[r2SCAN meta-GGA] BaCa2Fe6O12 [P-6, no. 174]: largest spin moment on one atom = 4.060 μB
[DFT-LDA] YReFe2Si2 [Cmmm], on the lattice of YReRu2Si2: density of states within about 0.2 eV of the Fermi level = 1.170 states/eV per atom, spin polarisation near the Fermi level = -21.72 %, largest spin moment on one atom = 1.312 μB
[GFN1-xTB (tight binding)] rutile TiO2 [P42/mnm, no. 136], (001) plane strained biaxially by -0.5%: energy relative to the unstrained cell = 0.363 meV/atom, mean in-plane stress, positive in tension = -1.259 GPa
[r2SCAN meta-GGA] InAl2N3 [Cmc21], -0.75% uniaxial strain along [001]: mean electron mass = 0.26 m_e
[PET-MAD-S 1.6 (machine-learned potential)] YS [Fm-3m, no. 225], keeping the LaS lattice: longitudinal speed of sound in a polycrystal = 4.629 km/s, transverse speed of sound in a polycrystal = 2.851 km/s, elastic Debye temperature = 317.8 K; vs experiment: unstrained YS (NaCl structure, Fm-3m): Debye temperature = 387 K (from elastic constants); unstrained YS (NaCl type, Fm-3m): longitudinal speed of sound = 5794 m/s (polycrystal), transverse speed of sound = 3181 m/s (polycrystal)
[r2SCAN meta-GGA] Au2ZnGeS4 [I-42m, no. 121]: density = 6.479 g/cm³, mean distance to the nearest neighbour = 2.330 Å, lattice constant a = 5.361 Å, lattice constant c = 11.78 Å, mean distance from the Ge site to its 4 nearest neighbours = 2.256 Å
[r2SCAN meta-GGA] wurtz-stannite Ag2CdGeS4: density = 4.778 g/cm³, mean distance to the nearest neighbour = 2.339 Å, lattice constant a = 7.793 Å, lattice constant b = 7.089 Å, lattice constant c = 6.656 Å, mean distance from the Ag site to its 4 nearest neighbours = 2.549 Å; vs experiment: density = 4.8334 g/cm³ (orthorhombic, Pmn2_1, X-ray density)
[MACE-MPA-0 (machine-learned potential)] Mn2PtPd3Ni6 [Pmm2, no. 25] (remark: without LO-TO splitting): top optical phonon = 241 cm-1
[GGA-PBE] Cu2AuIn [F-43m, no. 216], under 4 GPa: calculated band gap = 0.0 eV
[SevenNet-l3i5 (machine-learned potential)] CaLaAlO4 [I4mm]: lowest optical phonon at the zone centre (negative if imaginary) = 122.2 cm⁻¹
[GGA-PBEsol] CuCoNi [I4mm, no. 107]: energy of formation = 0.1 eV/atom
[SevenNet-l3i5 (machine-learned potential)] AgWO3 [Pm-3m, no. 221]: shear modulus (Hill average) = 20.81 GPa, Young's modulus (Hill average) = 59.75 GPa, elastic constant C11 = 178.7 GPa, elastic constant C12 = 143.4 GPa, elastic constant C44 = 23.25 GPa, Poisson's ratio (Hill average) = 0.436